First-principles data

DFT (r2SCAN) predicts that the (110) surface of Co2VGe [Fm-3m] (slab: large) has an Ead of N using r²SCAN of -2.07 eV, an Ead of O using r²SCAN of -1.74 eV and a r2SCAN adsorption energy of N relative to that of O of -0.33 eV. DFT (r2SCAN) gives the (112) surface of Ir₅Ni₂Co [#115] (slab: large) an Ead of N using r²SCAN of -0.53 eV, an Ead of O using r²SCAN of 0.26 eV and a r2SCAN adsorption energy of N relative to that of O of -0.80 eV.